First-principles data

1. the aqueous cleavage of the Si-N bond of Si(CH3)2(NH2)-NHSiH3 (a cluster model of SiCN) by H3PO4 with H3O⁺, 3 further explicit waters, etchant at 1 mol/L, its parts already together, associative path: ωB97M-V/SMD//B3LYP-D4 (remark: this method missed its lab check; the change with temperature is unreliable; the vibrations don't confirm a saddle; ωB97M-V's Si-N barriers are far below those from measured etch rates) free energy of activation ΔG<sub>act</sub> (80 °C, max. rise from reactants or any prior minimum) 21.3 kJ mol⁻¹, log10(k<sub>Eyring</sub>/s⁻¹) per bond at 80 °C with 1 mol/L pre-associated etchant 9.7, free energy of activation ΔG<sub>act</sub> (160 °C, max. rise from reactants or any prior minimum) 21.6 kJ mol⁻¹, log10(k<sub>Eyring</sub>/s⁻¹) per bond at 160 °C with 1 mol/L pre-associated etchant 10.3
2. clean Mo(110), surface Mo atom (bonded to 10 Mo, and to C and Ru of the adsorbate; level with the adsorbate-free surface's top heavy atom) beside intact adsorbed (2,4-dimethylpentadienyl)(ethylcyclopentadienyl)ruthenium, coverage = 0.89/nm2: PBEsol ΔSCF on r²SCAN+rVV10 geometries (remark: its lab check passed, but had no case like this; partly dissociated, with a bond stretched by over 18%) Mo 3d5/2 core-level binding energy (CLBE, Fermi-level reference, aligned to one measured peak) 227.79 eV, Mo 3d5/2 core-level shift with respect to the substrate line -0.11 eV
3. aqueous-phase [Cr(C<sub>2</sub>H<sub>3</sub>O<sub>2</sub>)<sub>2</sub>(H<sub>2</sub>O)<sub>4</sub>]+, octahedral, quartet, ligand bound by 2 carboxyl O; ligand, in any protonation state: acetate: B3LYP-D4/C-PCM with no outer waters length of the O–H bond to the most positive H atom 0.973 Å, vibrational zero-point energy 533.8 kJ mol⁻¹, coordination number of chromium 6
4. HfZrO4 (Pc), Ag on Hf's site, net spin 1 μB at charge -2 and 0 μB at charge -3: DD-r²SCAN (remark: such values missed their lab check) full width at half maximum of the emission band at 0 K for electron capture at charge -2 0.58 eV
5. OsSi (osmium monosilicide) (Pm-3m), Os randomly substituted for Si, 12% Si-site defects, equivalent to 6.1 in every 100 lattice sites, spins initialized ferromagnetically: GGA-PBEsol (remark: relaxed without spin) Fermi-level DOS per atom 0.32 states/(eV atom)
6. amorphous In-Ga-O with In:Ga = 1:2, In atom (bonded to 5 O; 3.69 Å from the defect) at an O vacancy holding two H (charge +2; as one H on metal and a hydroxyl; the missing O was bonded to 3 Ga; nearest metals Ga at 2.0 Å, Ga at 2.1 Å, Ga at 2.3 Å, Ga at 2.8 Å and Ga at 3.1 Å): HSE06 on r²SCAN geometries (remark: such values missed their lab check, which had only other elements; a learned potential made the glass) ¹¹⁵In nuclear quadrupole coupling constant (C_Q) 120 MHz
7. regular Si–Si bond with 2 extra F near the interface of SiO<sub>2</sub> on Si<sub>0.5</sub>Ge<sub>0.5</sub>(001) strained to the silicon lattice, 1.6 Å from interface 1 on the Si<sub>0.5</sub>Ge<sub>0.5</sub> side: HSE (remark: one site in one model; one charge is only metastable; this method missed its lab check) (+2/+1) charge transition level above the VBM of Si<sub>0.5</sub>Ge<sub>0.5</sub> -0.52 eV
8. beta-Ga2O3 (C2/m), Tc on Ga's site, charge +2, spin 1, on the Ga site with 6 O at a mean 2.00 Å, about C1 symmetry, nucleus: Tc with 6 O at 1.84 to 2.05 Å, part of the defect and with the most spin: r²SCAN on HSE06 geometries (remark: transition-metal guests' couplings missed their lab check; the orbital term is left out, and may be large) A<sub>iso</sub>(⁹⁹Tc) -323 MHz, ⁹⁹Tc dipolar hyperfine constant b (A∥ = a + 2b) 57.9 MHz